Task: estimate the r²SCAN+rVV10 result for the reaction O-H* + SiH(NMe2)3 → O-SiH(NMe2)2* + HNMe2 (first ligand exchange) on α-cristobalite SiO2(101) surface with a single-silanol density of 4.9 nm⁻² (1.63 nm² surface cell).
Answer: ZPE correction to the activation barrier, relative to the adsorbed state 0.09 eV, change in the transition-state energy on including ZPE, versus separated reactants 0.09 eV, zero-point vibrational energy (ZPVE) correction to the adsorption energy of the reactant before it reacts 0.00 eV and change in zero-point energy from the separated reactants to the separated products 0.00 eV

Q: What does r²SCAN+rVV10 give for the reaction Ge2H6(g) → GeH3* + GeH3* (dissociative adsorption; the two halves go to facing atoms of two dimer rows) at whichever two nearby dimer atoms give the lowest path (bare Si and bare Si) on clean Ge(001)-(2×1) capped with a single atomic layer of Si (2.56 nm² surface cell)?
A: The ZPE correction to the activation barrier, relative to the adsorbed state is -0.01 eV, the change in the transition-state energy on including ZPE, versus separated reactants is 0.00 eV and the zero-point vibrational energy (ZPVE) correction to the adsorption energy of the reactant before it reacts is 0.01 eV.

Q: What does r²SCAN+rVV10 give for the etch step (*Si)SiI3 + HF(g) + H2O(g) → *SiH + H2O(g) + SiI3F(g) (HF breaking the last Si-Si back bond, with H2O as the proton's relay) on Si(111), with one H on each top Si atom (1.15 nm² cell) (remark: the saddle covers only part of the step)?
A: The zero-point energy correction to the barrier relative to the adsorbed reactant is -0.01 eV and the transition-state ZPVE relative to that of the separated reactants is 0.12 eV.

Task: estimate the r²SCAN+rVV10 result for the reaction TiCl3* → TiCl2* + Cl* (further dissociation; following TiCl4 → TiCl3* + Cl*; the grafted Ti is bonded to three Rh of the surface) on bare Rh(111) (0.99 nm² cell) (remark: r2SCAN+rVV10's magnetism here may be an artefact).
Answer: zero-point energy correction to the activation energy -0.01 eV and change in zero-point energy on reaction 0.00 eV